Calculated properties

compound & space group & functional & result \\
\hline
Ag2MgSiSe3S & Pc & r2SCAN & volume 24.3 Å3/atom \\
CrRh5 & Cmmm & r2SCAN & largest site-resolved magnetic moment 2.60 μ_B; saturation magnetization 0.13 T; Fermi-level spin polarization magnitude 25 %; energy of the lowest non-ferromagnetic order relative to the ferromagnetic state 64 meV per magnetic atom \\
Fe3Co7 (201) & C2/m & r2SCAN & surface energy γ 2.70 J/m^2 \\
RhAg8 (100) & I4/mmm & r2SCAN & surface energy γ 1.12 J/m^2 \\